DFT results

formula	symmetry	system	functional	remark	result
Zr2TiNi	P4mm	-	r²SCAN	-	density of states within about 0.2 eV of the Fermi level 1.075 states/eV per atom; mean Fermi velocity 2.417 10⁵ m/s
MgBi2O4	C2/m, no. 12	Se_O (next to 1 Bi and 2 Mg), 1 in 16	HSE	-	theoretical widest gap near the Fermi level 2.658 eV; theoretical gap between filled and empty levels 2.658 eV
(11-20) K2AgCoH6 surface	P-3m1, no. 164	8.4 Å film	PET-OMat-S (machine-learned potential)	-	surface energy 0.30 J/m2
CaLaO4	Cm, no. 8	-	MACE-MPA-0 (machine-learned potential)	without LO-TO splitting	top optical phonon 937 cm-1
Ag2Zn2TeO6	C2/m	-	HSE	-	theoretical widest gap near the Fermi level 2.132 eV; theoretical gap between filled and empty levels 2.132 eV
Ba2CdB2O6	-	(100) film, about 8 Å thick, with Sr for the outermost Ba	EV93	-	ionization energy 4.22 eV
(100) IrIn5 surface	I4/mcm, no. 140	7.1 Å film	optB88-vdW	-	work function 3.98 eV
(10-10) Li3LaAs2 surface	P-3m1, no. 164	14.9 Å film	HSE	-	ionization energy 4.27 eV
Pu2Rh2In	P4/mbm, no. 127	-	PBEsol+SOC	-	net moment 1.74 μB/atom
Ti6MoCu	I4/mmm	-	MACE-MPA-0 (machine-learned potential)	-	energy of formation -0.06 eV/atom
nine-layer rhombohedral BaRuO3	-	Bi_Ru (site 1 of 2), 1 in 6	r2SCAN+SOC	-	density of states within about 0.4 eV of the Fermi level 0.548 states/eV per atom
Mg2Zn5CdSe8	P1	close pair	MS0	-	theoretical widest gap near the Fermi level 1.971 eV; theoretical gap between filled and empty levels 1.971 eV
(110) CaZr4Zn5 surface	P4/mmm, no. 123	7.1 Å film	GGA-PBEsol	-	surface energy 1.52 J/m2
HfTaNb	I4mm	(100) surface, 6.7 Å film	HSE	doubtful: it includes the strain energy of another functional's geometry	surface energy 2.20 J/m2
Ti5Co3Al2	P4/mmm, no. 123	-	GGA-PBEsol	-	spin polarisation near the Fermi level 14.57 %; largest spin moment on one atom 0.538 μB
(11-20) Ba2CuZn surface	R3m, no. 160	8.9 Å film	MVS	-	density of states within about 0.2 eV of the Fermi level 0.971 states/eV per atom
α-ZrNCl	Pmmn, no. 59	-	r2SCAN+rVV10	doubtful	hole mass (harmonic mean over directions) 0.712 m_e
(101) Rh2AgSn2 surface	P4/mbm, no. 127	11.4 Å film	HSE	doubtful: it includes the strain energy of another functional's geometry	surface energy 1.30 J/m2
(10-10) MgVN2 surface	R-3m, no. 166	6.7 Å film	mBEEF	-	net moment 0.25 μB/atom
(001) LaCrF6 surface	Fm-3m, no. 225	8.4 Å film	HSE12s	-	largest spin moment on one atom 2.498 μB
(110) ZrNbMn2 surface	Fm-3m, no. 225	6.5 Å film	PBEsol+DMFT	-	largest lasting moment of a d shell in the paramagnet 1.895 μB; largest instantaneous moment of a d shell 2.677 μB; mass enhancement of the quasiparticles 2.836
NbFe4B2	-	film with its surfaces parallel to the (100) planes, about 8 Å thick (on the ordered crystal's own axes)	GGA-PBEsol	-	lattice constant a 3.349 Å; lattice constant b 11.99 Å; mean distance to the nearest neighbour 2.047 Å; height between the outermost atoms 7.005 Å
CuGe4	P3121, no. 152	-	PET-OMat-S (machine-learned potential)	-	volume 18.5 Å³/atom
CsRbAu2S4	P4/m, no. 83	-	r²SCAN	-	mean electron mass 0.60 m_e
(010) In5P2Sb3 surface	Immm, no. 71	11.5 Å film	SevenNet-l3i5 (machine-learned potential)	-	surface energy 0.16 J/m2
Ca2RuNiGe2	P-4m2, no. 115	Ir_Ru, 1 in 4	r²SCAN	-	density of states within about 0.4 eV of the Fermi level 0.596 states/eV per atom
PdTe2	P-3m1, no. 164	-	GGA-PBEsol	-	density of states within about 0.4 eV of the Fermi level 0.485 states/eV per atom
LiLa2O3H	Immm, no. 71	Zr_La, 5.56% Zr	HSE	-	theoretical widest gap near the Fermi level 2.907 eV; theoretical gap between filled and empty levels 0.000 eV
Ta2CrFe	Fm-3m	Ni substituting for Fe, 1 in 8	r²SCAN	doubtful	lattice constant a 6.118 Å; mean distance from the doped site to its 8 nearest neighbours 2.660 Å; change in volume per atom 0.488 %
(100) AgAl surface	P4/nmm, no. 129	8.6 Å film	r2SCAN+D3(BJ)+SOC	-	density of states within about 0.2 eV of the Fermi level 0.364 states/eV per atom
Ti4MoC5	R-3m, no. 166	Sc_Ti (site 1 of 2), 1 in 16	PET-MAD-S 1.6 (machine-learned potential)	-	substitution energy 1.00 eV
chalcopyrite CuGaSe2	-	Ru_Ga, 1 in 8	r²SCAN	-	substitution energy 2.44 eV